Simulation summary

α-cristobalite SiO₂(101) with 4.9 Q³ silanols/nm², C atom (in C8H19HfN2; bonded to 3 H and C; one of 4 alike) of the adsorbed product of the step O-Hf(NEt2)3* → O-Hf(NEt2)(NEtCHMe)* + HNEt2 (earlier: Hf(NEt2)4 binds at O-H and loses NEt2 as HNEt2), coverage 0.61 per nm² | HSE06 ΔSCF on r2SCAN+rVV10 geometries (remark: its lab check passed, but had no case like this; the product may have lower forms) | carbon 1s ionisation energy referred to the adsorbate-free surface's vacuum level after calibration against a single measured line: 289.86 eV